Task: estimate the DFT-r2SCAN result for Tl6SeO12 [R-3].
Answer: L* 52, CIE 1976 a* coordinate 1, CIELAB b* (+ yellow, − blue) 0.00 and CIELAB chroma 1

Q: What does DFT-r2SCAN give for NaRaIrH₆ [F4̄3m, No. 216]?
A: The principal component of the electric field gradient at the sodium site is 0.00 ×10²¹ V/m², the principal component of the electric field gradient at the radium site is 0.00 ×10²¹ V/m², the principal component of the electric field gradient at the iridium site is 0.00 ×10²¹ V/m², the principal component of the electric field gradient at the hydrogen site is 1.17 ×10²¹ V/m², the H quadrupolar asymmetry parameter ηQ is 0.18 and the absolute value of the nuclear quadrupole coupling constant of hydrogen is 0.081 MHz.

Task: estimate the r2SCAN shifted to the HSE06 gap result for orthorhombic ZnAs.
Answer: RI at 589 nm (along a) 5.07, refractive index nb at 589 nm 4.71 and refractive index at 589 nm for light polarized along c 4.32

Task: estimate the DFT-r2SCAN result for Ti₆Co₇Al₁₆ [Fm3̄m, No. 225].
Answer: density ρ 4.71 g/cm^3

Task: estimate the DFT-r2SCAN result for CrCoAs [P-62m].
Answer: volume magnetization μ0M 1.25 T and Fermi-level spin polarization -44 %

Q: What does DFT-r2SCAN give for Ni₃RhPd [P1̄, No. 2]?
A: The Bader partial charge averaged over Ni sites is 0.16 e, the Bader partial charge averaged over Rh sites is -0.19 e and the Bader partial charge averaged over Pd sites is -0.30 e.

Task: estimate the DFT-r2SCAN result for Ta₂W₃Mo₂ [R3̄m, No. 166].
Answer: imaginary part of the interband dielectric function at 3 eV 21 and imaginary part of the interband dielectric function at 5 eV 21

Q: What does DFT-r2SCAN give for UTl₃ [Pm3̄m, No. 221]?
A: The Bader partial charge averaged over U sites is 1.35 e and the Bader partial charge averaged over Tl sites is -0.45 e.

Q: What does DFT-r2SCAN give for Zr₆Zn₂₃B [Fm3̄m, No. 225]?
A: The shear modulus is 64.1 GPa, the E-modulus is 162 GPa, the transverse contraction ratio is 0.27, the density ρ is 7.57 g/cm^3, the bulk modulus under hydrostatic loading is 116 GPa and the A^U is 0.54.

Task: estimate the r2SCAN+U result for In2CrWO8 [Cmmm].
Answer: Bader partial charge averaged over In sites 2.04 e, Bader partial charge averaged over Cr sites 2.10 e, Bader partial charge averaged over W sites 3.26 e and Bader partial charge averaged over O sites -1.18 e

Q: What does DFT-r2SCAN give for Rh₂VGa [I4/mmm, No. 139] (remark: metallic, and in good metals electrons carry most of the heat)?
A: The B/G ratio is 2.55, the longitudinal speed of sound is 5.90 km/s, the shear sound velocity is 3.00 km/s, the average speed of sound is 3.36 km/s, the Debye temperature is 419 K and the minimum lattice thermal conductivity κ_min is 1.2 W/(m·K).

Q: What does DFT-r2SCAN give for Pd₅Sn₂ [Ibam, No. 72]?
A: The principal component of the electric field gradient at the tin site is -6.96 ×10²¹ V/m² and the Sn quadrupolar asymmetry parameter ηQ is 0.27.